Simulation summary

Compound; Theory; Remark; Result
1L-GaTe/1L-MoSe2; r2SCAN+rVV10 with HSE06 band edges; -; electron barrier from the lower sheet into the upper 0.257 eV
FePt(001) (P4/mmm) on top of Bi2OS2(001) (P4/nmm); r2SCAN+rVV10; this method failed a lab check: work of separation; work of separation 2.48 J/m²